Q: What does r2SCAN meta-GGA give for hexagonal ScNi₆P₄ (P6̄m2)?
A: The phonon energy at 50% accumulation of the 77 K electrical resistivity is 15 meV.

Q: What does r2SCAN meta-GGA give for tetragonal DyRu₂Si₂ (I4/mmm)?
A: The phonon energy at 50% accumulation of the 77 K electrical resistivity is 13 meV.

Task: estimate the PBEsol + SOC result for trigonal La₃As₂Te (P3̄m1).
Answer: phonon energy at 50% accumulation of the 77 K electrical resistivity 14 meV

Q: What does r2SCAN meta-GGA give for spinel CuRh₂S₄ (Fd3̄m)?
A: The phonon energy at 50% accumulation of the 77 K electrical resistivity is 12 meV.

Q: What does r2SCAN meta-GGA give for A15 Mo3Ge (Pm-3n)?
A: The phonon energy at 50% accumulation of the 77 K electrical resistivity is 21 meV.

Task: estimate the r2SCAN meta-GGA result for Sc3Ni6Al2 (Im-3m).
Answer: phonon energy at 50% accumulation of the 77 K electrical resistivity 19 meV

Task: estimate the PBEsol + SOC result for cubic ZrNiBi (F4̄3m).
Answer: phonon energy at 50% accumulation of the 77 K electrical resistivity 8.7 meV

Q: What does r2SCAN meta-GGA give for Nb4AlC3 (P63/mmc)?
A: The phonon energy at 50% accumulation of the 77 K electrical resistivity is 21 meV.